First-principles data

At the r2SCAN meta-GGA level, TaNi2 on AlN(000-1) shows an interface energy of 2.36 J/m².